{"formula": "La6Ru2Zn", "sg": "C2/m", "xc": "DFT (PBEsol)", "remark": "without LO-TO splitting", "highest zone-center phonon [cm⁻¹]": 160}
{"formula": "Sc2CoSiGe", "sg": "C2/m, monoclinic", "case": "substitutional Hf impurity at the Sc site (Hf_Sc) (6-fold site), 1 of 12 replaced", "xc": "rMS-RPBEl", "density of states within about 0.4 eV of the Fermi level [states/eV per atom]": 0.608}
{"formula": "Mg2ScCu", "sg": "C2/m, monoclinic", "case": "substitutional Cd impurity at the Mg site (Cd_Mg) (12-fold site), 1 of 16 replaced", "xc": "DFT (LDA)", "remark": "doubtful: it includes the strain energy of another functional's geometry", "substitution energy [eV]": -0.50}
{"formula": "MgCd2Hg2S5", "sg": "Imm2, orthorhombic", "xc": "DFT (r2SCAN)", "volume [Å³ per atom]": 25.1}